Calculations on electron-impact ion-pair formation from gas-phase TaH2F giving TaH2⁺ and F⁻ with B2GP-PLYP-D3(BJ)//ωB97X-D3(BJ) (remark: not checked against measurements) yield a thermodynamic threshold energy at 0 K of 10.86 eV.

Calculations on the gas-phase dissociative ionization e⁻ + HfCp(NH2) → Hf(NH2)⁺ + Cp + 2 e⁻ with PBE0-D3(BJ)//ωB97X-D3(BJ) (remark: not checked against measurements) yield a thermodynamic threshold energy at 0 K of 10.57 eV.

With B2GP-PLYP-D3(BJ)//ωB97X-D3(BJ), we obtain for the gas-phase ion-pair formation e⁻ + RhMeCl → RhCl⁻ + CH3⁺ + e⁻ (remark: not checked against measurements) a thermodynamic threshold energy at 0 K of 10.51 eV.

Calculations on dissociative electron attachment to gas-phase AsCl2(SH) forming SH⁻ and AsCl2 with CCSD(T)//ωB97X-D3(BJ) (remark: not checked against measurements) yield a thermodynamic threshold energy at 0 K of 0.22 eV.

With r2SCAN-D4//ωB97X-D3(BJ), we obtain for the gas-phase ion-pair formation e⁻ + MoF2Cl3 → MoF2Cl2⁺ + Cl⁻ + e⁻ (remark: not checked against measurements) a thermodynamic threshold energy at 0 K of 7.85 eV.

Calculations on the gas-phase dissociative ionization e⁻ + HfH(vinyl)3 → Hf(vinyl)3⁺ + H + 2 e⁻ with CCSD(T)//ωB97X-D3(BJ) (remark: not checked against measurements) yield a thermodynamic threshold energy at 0 K of 9.03 eV.

Calculations on the gas-phase dissociative ionization e⁻ + GeH3Et → GeH3⁺ + C2H5 + 2 e⁻ with B2GP-PLYP-D3(BJ)//ωB97X-D3(BJ) (remark: not checked against measurements) yield a thermodynamic threshold energy at 0 K of 11.05 eV.

Calculations on the CFClI + Cl⁺ + 2e⁻ channel in the electron ionization of gas-phase CFCl2I with ωB97M-V//ωB97X-D3(BJ) yield a thermodynamic threshold energy at 0 K of 16.18 eV.

With CCSD(T)//ωB97X-D3(BJ), we obtain for the gas-phase ion-pair formation e⁻ + SiMe2(NH2) → SiMe(NH2)⁺ + CH3⁻ + e⁻ (remark: not checked against measurements) a thermodynamic threshold energy at 0 K of 9.95 eV.

With r2SCAN-D4//ωB97X-D3(BJ), we obtain for dissociative ionization of gaseous Ga(CF3)3 to Ga(CF3)2⁺ + CF3 + 2e⁻ by electron impact (remark: not checked against measurements) a thermodynamic threshold energy at 0 K of 10.63 eV.

Calculations on the gas-phase dissociative ionization e⁻ + InHI2 → InI2⁺ + H + 2 e⁻ with r2SCAN-D4//ωB97X-D3(BJ) (remark: not checked against measurements) yield a thermodynamic threshold energy at 0 K of 10.05 eV.

Calculations on the gas-phase dissociative ionization e⁻ + GeMe3(NEtMe) → GeMe3⁺ + NEtMe + 2 e⁻ with B2GP-PLYP-D3(BJ)//ωB97X-D3(BJ) (remark: not checked against measurements) yield a thermodynamic threshold energy at 0 K of 9.50 eV.

Calculations on the gas-phase dissociative ionization e⁻ + SiMe3(OiPr) → SiMe2(OiPr)⁺ + CH3 + 2 e⁻ with r2SCAN-D4//ωB97X-D3(BJ) (remark: not checked against measurements) yield a thermodynamic threshold energy at 0 K of 9.56 eV.

With CCSD(T)//ωB97X-D3(BJ), we obtain for the gas-phase dissociative electron attachment e⁻ + SnCl2(OH) → SnCl2⁻ + OH (remark: not checked against measurements) a thermodynamic threshold energy at 0 K of 0.26 eV.

Calculations on the ReOF + O⁺ + 2e⁻ channel in the electron ionization of gas-phase ReO2F with CCSD(T)//ωB97X-D3(BJ) (remark: not checked against measurements; a large triples correction) yield a thermodynamic threshold energy at 0 K of 20.46 eV.

Calculations on the gas-phase dissociative ionization e⁻ + InMe2F → InMeF + CH3⁺ + 2 e⁻ with ωB97M-V//ωB97X-D3(BJ) (remark: not checked against measurements) yield a thermodynamic threshold energy at 0 K of 12.43 eV.

Calculations on the EI fragmentation Pb(OH)3 + e⁻ → [OH]⁺ + Pb(OH)2 + 2e⁻ (gas phase) with PBE0-D3(BJ)//ωB97X-D3(BJ) (remark: not checked against measurements) yield a thermodynamic threshold energy at 0 K of 13.90 eV.

With B2GP-PLYP-D3(BJ)//ωB97X-D3(BJ), we obtain for dissociative electron attachment to gas-phase Zr(SH) giving SH⁻ and Zr (remark: not checked against measurements; a ground state's spin is unsure; an atom's spin-orbit lowering may be too small; the neutral has a lower form) a thermodynamic threshold energy at 0 K of 1.28 eV.

With B2GP-PLYP-D3(BJ)//ωB97X-D3(BJ), we obtain for dissociative ionization of gaseous Nb(NH2)3 to Nb(NH2)2⁺ + NH2 + 2e⁻ by electron impact (remark: not checked against measurements) a thermodynamic threshold energy at 0 K of 10.21 eV.

With B2GP-PLYP-D3(BJ)//ωB97X-D3(BJ), we obtain for the gas-phase dissociative ionization e⁻ + SiH2F(NsBu2) → SiHF(NsBu2)⁺ + H + 2 e⁻ (remark: not checked against measurements) a thermodynamic threshold energy at 0 K of 10.01 eV.

With ωB97M-V//ωB97X-D3(BJ), we obtain for the reaction RuI2(CO)3(g) + e⁻ → RuI(CO)3⁺(g) + I(g) + 2e⁻ (remark: not checked against measurements) a thermodynamic threshold energy at 0 K of 9.81 eV.

Calculations on the gas-phase ion-pair formation e⁻ + Ru(PhEt)(chd) → Ru(chd)⁻ + PhEt⁺ + e⁻ (PhEt: ethylbenzene, chd: 1,3-cyclohexadiene) with PBE0-D3(BJ)//ωB97X-D3(BJ) (remark: not checked against measurements) yield a thermodynamic threshold energy at 0 K of 11.24 eV.

With B2GP-PLYP-D3(BJ)//ωB97X-D3(BJ), we obtain for the OH-loss channel in gas-phase electron ionization of InO(OH) yielding 2 electrons and InO⁺ as loosely associated fragments (remark: not checked against measurements) a thermodynamic threshold energy at 0 K of 11.90 eV.

With r2SCAN-D4//ωB97X-D3(BJ), we obtain for the MoF4Cl + Cl⁺ + 2e⁻ channel in the electron ionization of gas-phase MoF4Cl2 (remark: not checked against measurements) a thermodynamic threshold energy at 0 K of 15.31 eV.

With ωB97M-V//ωB97X-D3(BJ), we obtain for the gas-phase dissociative electron attachment e⁻ + SiHMe(OEt)2 → SiHMe(OEt) + OEt⁻ (remark: not checked against measurements) a thermodynamic threshold energy at 0 K of 3.56 eV.

Calculations on the SiFI + F⁺ + 2e⁻ channel in the electron ionization of gas-phase SiF2I with ωB97M-V//ωB97X-D3(BJ) (remark: not checked against measurements) yield a thermodynamic threshold energy at 0 K of 21.94 eV.

Calculations on the dissociative attachment process e + RuBr(CO)3 → Br⁻ + Ru(CO)3 in the gas phase with CCSD(T)//ωB97X-D3(BJ) (remark: not checked against measurements) yield a thermodynamic threshold energy at 0 K of -0.31 eV.

Calculations on the gas-phase dissociative electron attachment e⁻ + SiMe(NMe2)3 → SiMe(NMe2)2 + NMe2⁻ with r2SCAN-D4//ωB97X-D3(BJ) (remark: not checked against measurements) yield a thermodynamic threshold energy at 0 K of 3.39 eV.

Calculations on the EI fragmentation Co(CO)2(NO) + e⁻ → [NO]⁺ + Co(CO)2 + 2e⁻ (gas phase) with B2GP-PLYP-D3(BJ)//ωB97X-D3(BJ) (remark: not checked against measurements; the double hybrid and the other functionals disagree; spin-contaminated) yield a thermodynamic threshold energy at 0 K of 9.86 eV.

Calculations on the gas-phase dissociative ionization e⁻ + Co(MeCp) → Co + MeCp⁺ + 2 e⁻ with ωB97M-V//ωB97X-D3(BJ) (remark: not checked against measurements; unsure, as CCSD(T) disagrees; a ground state's spin is unsure) yield a thermodynamic threshold energy at 0 K of 10.92 eV.

Calculations on the reaction CH2SH(g) + e⁻ → H2CS⁺(g) + H(g) + 2e⁻ (parent molecule: sulfanylmethyl radical) with ωB97M-V//ωB97X-D3(BJ) (remark: not checked against measurements) yield a thermodynamic threshold energy at 0 K of 11.14 eV.

With r2SCAN-D4//ωB97X-D3(BJ), we obtain for the gas-phase dissociative electron attachment e⁻ + AsMe2Ph → AsMePh⁻ + CH3 (remark: not checked against measurements) a thermodynamic threshold energy at 0 K of 1.17 eV.